{"compound": "tantalum nitride (Ta5N3)", "space_group": "Cm", "method": "DFT (r2SCAN)", "E_f [eV per atom]": -1.06}
{"compound": "Ta3Si", "space_group": "P42/n", "system": "(101) surface", "method": "DFT (r2SCAN)", "surface energy γ [J m-2]": 2.85}